an isolated pair of neutral Si and Pd atoms, lowest electronic state found by scalar-relativistic r²SCAN → energy of the next electron configuration found above the lowest at 0.8 Å separation 0.07 eV, energy of the next electron configuration found above the lowest at 0.9 Å separation 0.66 eV, energy of the next electron configuration found above the lowest at 1 Å separation 0.13 eV, energy of the next electron configuration found above the lowest at 1.1 Å separation 0.25 eV, energy of the next electron configuration found above the lowest at 1.2 Å separation 0.59 eV, energy of the next electron configuration found above the lowest at 1.3 Å separation 0.20 eV
an isolated pair of neutral As and Lu atoms, lowest electronic state found by scalar-relativistic r²SCAN → energy of the next electron configuration found above the lowest at 0.35 Å separation 0.61 eV, energy of the next electron configuration found above the lowest at 0.6 Å separation 0.10 eV, energy of the next electron configuration found above the lowest at 0.7 Å separation 0.84 eV, energy of the next electron configuration found above the lowest at 0.8 Å separation 0.73 eV, energy of the next electron configuration found above the lowest at 0.9 Å separation 0.54 eV, energy of the next electron configuration found above the lowest at 1 Å separation 0.40 eV